Computed values

According to transition-state theory on r²SCAN+rVV10, the reaction MoOF4 → MoF4* + O* at a full inhibitor layer of butanethiol (bound by BuSH → C4H9S* + ½ H2; 5.9 per nm²), less one molecule per cell, on pristine Mo(110) (lateral cell area 1.54 nm², under 10 Pa of gas) (remark: not checked against measurements; from a constrained structure, not a true saddle; the inhibitors move aside, over an unknown barrier; the rate leaves out the wait in a deeper state, so may be far too fast; the top may be a constrained point on the way into the layer; with estimated vibrations) has a common logarithm of the rate coefficient for the reverse process (per second) at 400 °C of -2.5 and a log10 of the reactive sticking probability at 400 °C of 0.0.

At the transition-state theory on rev-vdW-DF2//r²SCAN+rVV10 level, the reaction MoO2(acac)2 → C10H13MoO6* + H* (by C-H scission; MoO2(acac)2 = bis(acetylacetonato)dioxomolybdenum) on pristine W(110) (lateral cell area 1.48 nm², under 10 Pa of gas) (remark: this method missed its lab check on sticking probabilities; other bonds change too) shows a common logarithm of the rate coefficient for the reverse process (per second) at 250 °C of 4.3 and a log10 of the reactive sticking probability at 250 °C of 0.0.

According to transition-state theory on r²SCAN+rVV10, the reaction O-H* + MoOF4 → O-MoOF3* + HF on O-terminated TiN(111) with 1 ML O on the sites of the next N layer and H on 1/3 of the O atoms (lateral cell area 0.93 nm², under 10 Pa of gas) (remark: this method missed its lab check on sticking probabilities; with estimated vibrations) has a common logarithm of the rate coefficient for the reverse process (per second) at 250 °C of 12.3 and a log10 of the reactive sticking probability at 250 °C of 0.0.

At the transition-state theory on ωB97M-V//r²SCAN+rVV10 level, the reaction O-H* + Hf(MeCp)2Me(OMe) → O-Hf(MeCp)2(OMe)* + CH4 (Hf(MeCp)2Me(OMe) = methoxo(methyl)bis(methylcyclopentadienyl)hafnium) at a full inhibitor layer of butylphosphonic acid (bound by BuPO3H2 + OH* → PC4H10O3* + H2O; 3.3 per nm²), less one molecule per cell, on a-HfO₂ (6.7 OH/nm²) (lateral cell area 1.19 nm², under 10 Pa of gas) (remark: not checked against measurements; a product has no bond to the surface, and might desorb; a surface atom is drawn up, over an unknown barrier; an unconfirmed saddle; one patch of a glass that a learned potential made; with estimated vibrations) shows a common logarithm of the rate coefficient for the reverse process (per second) at 250 °C of 0.7.

According to transition-state theory on rev-vdW-DF2//r²SCAN+rVV10, the reaction [C8H17S]* + MoCl5 → Cl* + [C8H17S]MoCl4 at a full inhibitor layer of 1-octanethiol (bound by OctSH + OH* → C8H17S* + H2O; 4.5 per nm²), less one molecule per cell, on amorphous Al2O3 with 7.2 OH per nm² (1.11 nm² cell, gas at 10 Pa) (remark: not checked against measurements; from a constrained structure, not a true saddle; in the adsorbed product the ligand only bridges to the surface; one patch of a glass that a learned potential made; the slab has a lower form; the true top may be higher; with estimated vibrations) has a common logarithm of the rate coefficient for the reverse process (per second) at 400 °C of 7.0.

According to transition-state theory on optB88-vdW//r²SCAN+rVV10, the reaction O-H* + Hf(MeCp)2Me(OMe) → O-Hf(MeCp)2Me* + MeOH (Hf(MeCp)2Me(OMe) = methoxo(methyl)bis(methylcyclopentadienyl)hafnium) at a full inhibitor layer of (dimethylamino)trimethylsilane (bound by SiMe3(NMe2) + H* → SiC3H9* + C2H7N; 2.8 per nm²) on a-SiO₂ (4.1 OH/nm²) (lateral cell area 1.45 nm², under 10 Pa of gas) (remark: not checked against measurements; a higher saddle may lie on the way; a spectator ligand has slipped on or left its metal; one patch of a glass that a learned potential made; the slab has a lower form; with estimated vibrations) has a common logarithm of the rate coefficient for the reverse process (per second) at 250 °C of 11.4.

According to transition-state theory on r²SCAN+rVV10, the reaction PC4H11O3* + PC4H10O3* → P2C8H19O5* + H2O* at a full inhibitor layer of butylphosphonic acid (bound by BuPO3H2 → PC4H10O3* + ½ H2; 5.7 per nm²) on pristine Ru(0001) (1.57 nm² surface unit cell) (remark: this method missed its lab check on layers' densities and losses; a lower path may exist; other bonds change too; the products may lie far above their lowest places) has a common logarithm of the rate coefficient for the reverse process (per second) at 250 °C of 7.3.

According to transition-state theory on rev-vdW-DF2//r²SCAN+rVV10, the reaction N-H* + Mo(NtBu)2(NMe2)2 → N-Mo(NtBu)2(NMe2)* + HNMe2 (Mo(NtBu)2(NMe2)2 = bis(tert-butylimido)bis(dimethylamido)molybdenum) at a full inhibitor layer of acetic acid (bound by AcOH + NH2* → C2H3O2* + NH3; 4.3 per nm²) on a-Si₃N₄ slab terminated by NH₂ (4.3 nm⁻²) and NH (4.3 nm⁻²) (lateral cell area 1.16 nm², under 10 Pa of gas) (remark: not checked against measurements; an unconfirmed saddle; its edge-sharing tetrahedra may be unusually reactive; one patch of a glass that a learned potential made; the slab has a lower form; with estimated vibrations) has a common logarithm of the rate coefficient for the reverse process (per second) at 250 °C of 12.8 and a log10 of the reactive sticking probability at 250 °C of -24.3.

According to transition-state theory on optB88-vdW//r²SCAN+rVV10, the reaction RuO4 → RuO3* + O* at a full inhibitor layer of 1-hexyne (bound by BuCCH → C6H9* + ½ H2; 6.1 per nm²) on pristine Cu(111) (lateral cell area 1.48 nm², under 10 Pa of gas) (remark: not checked against measurements; each molecule is taken to wait as the bound ion; from a constrained structure, not a true saddle; the inhibitors move aside, over an unknown barrier; the rate leaves out the wait in a deeper state, so may be far too fast; the top may be a constrained point on the way into the layer; with estimated vibrations) has a common logarithm of the rate coefficient for the reverse process (per second) at 250 °C of -2.8 and a log10 of the reactive sticking probability at 250 °C of -7.9.